- hydrogen interstitial near the heterointerface of an amorphous HfO2 film on amorphous SiO2, on the a-HfO2 side, 4.0 Å from interface 1, bonds: 1 O at charge +2, 3 Hf at charge -1, Fermi level at the valence band maximum of a-HfO2, chemical potential from H2 molecules: HISS (remark: one site in one model; not checked against measurements) defect formation energy in charge state +1 -3.77 eV
- single NbOBr2 sheet adopting the NbOI2 crystal structure, under -1% biaxial strain, the two metal atoms per cell shifted oppositely, on the polar form's lattice: r2SCAN meta-GGA (remark: not checked against measurements) relative energy (polar phase set to zero) 5.05 meV per 8-atom cell
- unsupported 8-cation-layer (011) slab cleaved from ferroelectric o-Hf0.5Zr0.5O2 (Pca21), P along c, Hf and Zr ordered on alternate planes, F substituted for 3 O per 37 Å² on each face, 2 F per O removed: r2SCAN+rVV10 (remark: not checked against measurements) cation layer 2–3 spacing change vs. bulk (layer 1 at the positive polar face) 8.4 %, cation layer 3–4 spacing change vs. bulk (layer 1 at the positive polar face) 0.8 %, cation layer 4–5 spacing change vs. bulk (layer 1 at the positive polar face) 2.0 %, cation layer 5–6 spacing change vs. bulk (layer 1 at the positive polar face) -1.6 %, cation layer 6–7 spacing change vs. bulk (layer 1 at the positive polar face) 9.9 %
- amorphous In-Zn-O with In:Zn = 2:1, Zn atom (neighbours O at 2.00, 2.03, 2.10 and 2.13 Å; H at 1.91 Å; nearest metal In at 2.97 Å; 1.91 Å from the defect) at interstitial H (charge -1; as H on metal; nearest metals Zn at 1.9 Å, In at 2.0 Å, Zn at 2.1 Å, Zn at 2.8 Å and In at 3.3 Å): LAK on r2SCAN geometries (remark: such values missed their lab check; a learned potential made the glass; usually not the lowest form at this charge; the sign means little, as η is near 1) ⁶⁷Zn quadrupole coupling C_Q (eQV_zz/h) 19.2 MHz, quadrupolar asymmetry parameter η_Q 0.97
- monoclinic-phase HfO2(-111) without adsorbates, one impact of a neutral 25 eV C atom, normal incidence, impact line 0.80 Å from an O atom 1.2 Å below the top and 1.59 Å from a Hf atom 1.2 Å below the top, slab at 0 K, at peak force on the projectile: r2SCAN+rVV10 on r2SCAN geometries (remark: not checked against measurements; one trajectory, not a mean) potential energy with respect to the substrate at rest and the projectile at infinite separation 9.03 eV
- EtSH adsorbed on GaN(10-10), with one OH on each top Ga and one H on each top N, coverage 1.01 per nm², intact: r2SCAN+rVV10 net charge of the adsorbed species by Bader partitioning 0.01 e, E_vac(after adsorption) − E_vac(before adsorption) -0.22 eV
- hydroxylated α-Al2O3(0001), with 15.3 bridging OH per nm², band of the bend of OH bonded to two Al (mixed with the antisymmetric Mo-F stretch of F bonded to Mo; the 7th highest in wavenumber of 7 such; one mode per cell) at the reacting site before the step O-H* + (O)2MoF4* → (O)3MoF3* + HF (earlier: MoF6 binds at O-H and loses F as HF, then the grafted group loses F as HF to another O-H), 1.4 nm² cell: r2SCAN+rVV10 (remark: not checked against measurements; less sure, as it couples to atoms that were held) IR intensity per cell with the field normal to the surface 6.0 km/mol
- the first transition state in the aqueous cleavage of the In-O bond of InCl2(H2O)-OIn(OH)2(H2O) (a cluster model of In2O3) by H3PO4, 3 further explicit waters, etchant at 1 mol/L, a path on which the metal first binds the new group; at this point: In-O forms and H transfer: B3LYP-D4/C-PCM indium–oxygen separation along the bond to the leaving group 2.116 Å, imaginary frequency magnitude 41 cm-1, forming In–O bond distance 3.229 Å, ∠(forming bond, bond to LG) 70 degrees
- amorphous InGaZnO4 of low density (4.75 g/cm³), O atom (neighbours Ga at 1.84 Å (which has 4 O), Ga at 1.89 Å (4 O), Ga at 1.92 Å (4 O)), defect-free, quenched sample 7, 1 eV broadening, energy scale calibrated to ZnO's measured peak: r2SCAN with a full core hole (remark: such values missed their lab check; a learned potential made the glass) O K-edge onset energy (σ = 0.25 Mb) 532.92 eV, O K-edge absorption centroid position in the 528–548 eV window 538.58 eV, O K-edge absorption peak energy (single peak) 536.1 eV
- dissociation of adsorbed SiH3N(CH3)2 into adsorbed SiH2N(CH3)2 and H on the I-covered, Si-terminated NbSi2(10-12) surface (5.2 I nm⁻²), periodic surface cell of 1.53 square nanometres: harmonic transition-state theory on RPBE//rev-vdW-DF2 (remark: an adsorbed state may be short-lived; the surface itself rearranges; the layer rearranges into a higher form than its reference, and a lower one may exist; no saddle, as the path falls straight to the products; may be too fast, as any rise to the separated fragments isn't counted; the reactant is unbound in this method, so this means little) log10 k_fwd (s⁻¹) at 200 °C 13.0, log10 k_fwd (s⁻¹) at 300 °C 13.1, log10 k_fwd (s⁻¹) at 400 °C 13.1
- second transition state in the aqueous cleavage of the Si-As bond of SiF3-AsH2 (a cluster model of arsenic-doped silicon) by water, 3 further explicit waters, in pure water, associative path; at this point: H transfer: ωB97M-V/SMD//B3LYP-D4 Si-As Wiberg bond order (bond to the leaving group) 0.90, intrinsic atomic orbital (IAO) charge on the Si center 1.72 e, charge of the departing As atom in the intrinsic atomic orbital basis -0.15 e
- aqueous Ti(OH)3-OTi(OH)3 + F⁻ reaction (Ti–O cleavage, TiO2 cluster model), 6 additional explicit H₂O, etchant at 1 mol L⁻¹, path starting with binding of the new group at the metal center: PBE0-D3(BJ)/SMD//B3LYP-D4 (remark: this method missed its lab check; the change with temperature is unreliable; the metal has fewer neighbors than in many solids, so may react far more easily than its film; the metal may hold too few waters; ωB97M-V's barriers on metals are below measured ones; forms with a further bridge, which can be much lower, were left out) log₁₀(k_TST/s⁻¹) per bond (80 °C, [etchant] = 1 M) 5.2
- O-site N near the a-HfO2/a-InGaZn4O7 interface, within a-HfO2, 1.7 Å beyond interface 2, first shell of 3 Hf: HSE06 hybrid DFT (remark: one site in one model) net spin polarization N↑ − N↓ in charge state +3 0.00 μB, shortest bond distance from the N atom, to a neighbouring O, charge state +3 1.400 Å, IAO charge on the nitrogen atom (q = +3) -0.18 e
- cubic RuSi (ruthenium monosilicide) in Pm-3m: optB86b-vdW on r2SCAN geometries formation energy from the elements -0.59 eV per atom [lab value: RuSi (phase not stated): formation enthalpy = -84.098 kJ/mol, or -0.43581 eV/atom]
- cubic MgO (magnesium oxide) in Fm-3m, nitrogen-titanium pair (N(O)–Ti(Mg)), ground-state configuration in each charge state: r2SCAN meta-GGA (remark: not checked against measurements) ΔV_rel (q = -1, E_F = E_V) 8.0 Å3, relaxation volume in charge state -1 with the Fermi level at the conduction band minimum -1.8 Å3
- Ru(0001), with a quarter layer of O in hcp hollows (2×2), band of the Hf-O stretch of O bonded to Hf and two Ru (one mode per cell) at the reacting site after the step HfCl4 → HfCl3* + Cl*, 1.0 nm² cell: r2SCAN+rVV10 (remark: the product may have lower forms) average length of the stretching bonds 1.937 Å, bond-projected interatomic force constant in Cartesian coordinates 18.8 eV/Å²